MACE-MPA-0 (machine-learned potential) predicts that a (100) slab of SnGaAu3 in P21/m, #11 (film thickness 10.9 Å) has a surface energy of 0.38 J/m².

DFT (r2SCAN) predicts that the (11-20) surface of Sc2ZrN2 in R-3m (9.6 Å film) has a surface energy of 2.16 J/m².